DFT results

crystal	space group	system	method	remark	ρλ figure of merit for c-axis transport [10⁻¹⁶ Ω m²]
Ti3In	I4/mmm	-	SOGGA	doubtful	42.20
CdSc2ZrO	P4/mmm	on the lattice of MgSc2ZrO	r²SCAN	-	12.88
CaLaAg2As2	P-3m1	on the lattice of CaLaPd2As2	GGA-PBEsol	-	45.30
Mo4CuGa	I422	-	r²SCAN	-	20.98
CaNiSn2Ge	I4mm	-	r²SCAN	-	21.62
La3In2Si	P-3m1	-	r²SCAN	-	25.82
CaIrGe3	I4mm	-	r²SCAN	-	13.49
titanium diantimonide (TiSb2)	P4/nmm	-	GGA-PBEsol	-	62.34